Calculated properties

| Formula | Theory | Segregation energy E<sub>seg</sub> from the bulk [eV] | Electron injection barrier shift [eV] | Excess volume introduced by the dopant [Å3] |
|---|---|---|---|---|
| P-for-Si substitution in layer 3 of wide a-Ti<sub>0.50</sub>(Si,Ge)0.50/Si<sub>0.5</sub>Ge<sub>0.5</sub> interface sample 10 (site 1, NN: 1 Ge + 3 Si) | r2SCAN (VASP, relaxed, force limit: 0.01) | -0.922 | -0.301 | -9.23 |